Computed values

With HSE06@PBE, we obtain for Sn on the Au site in tetragonal sodium tetrafluoroaurate in I4/mcm, no. 140 (1 in 4) a calculated gap between filled and empty levels of 2.567 eV, a net spin moment of the cell of 1 μB and a largest spin moment on one atom of 0.585 μB.
With PET-OMat-S (machine-learned potential), we obtain for the (10-10) surface of Zr2VN3 in P-3m1 (5.4 Å film) a surface energy of 2.1 J/m².
Calculations on the (0 1 0) surface plane of monoclinic Ni3In2Bi2 in C2/m, no. 12 (10.4 Å film) with r2SCAN yield a work function of 4.3 eV.
With PBE, we obtain for rhombohedral magnesium metasilicate in R3c, no. 161 an elastic Debye temperature of 958.0 K. Measurements on MgSiO3 (enstatite, Pbca) find a Debye temperature of 719 K.
Calculations on monoclinic Co2CuAl in C2/c, no. 15 with EAM (force field) yield a bulk modulus of 88 GPa.
Calculations on the (1 0 0) surface plane of orthorhombic WMo in Cmmm, no. 65 (9.4 Å film) with PBEsol yield a work function of 4.1 eV.
Calculations on the (1 0 0) surface plane of monoclinic KAg3Se2 in C2/m, no. 12 (15.1 Å film) with PBE yield a mean distance to the nearest neighbour of 2.796 Å, a distance between the film's outermost nuclei of 13.59 Å and a shortest distance between two atoms of 2.550 Å.
Calculations on a free-standing 2D crystal of tetragonal iron(II) sulfide in P4/nmm, no. 129 (5 layers) with PBE+D3(BJ) (remark: doubtful) yield a mean distance to the nearest neighbour of 2.169 Å, a height between the outermost atoms of 22.11 Å and a mean spacing of the layers of 4.910 Å.